NdTaO₄ [P2₁/c, monoclinic]; DD-r2SCANH (remark: 4f levels left out); Eg^dir − Eg (DD-r2SCANH): 0.13 eV
CaB₂ [P6/mmm, hexagonal]; r2SCAN+rVV10; G: 111 GPa; Young's modulus: 257 GPa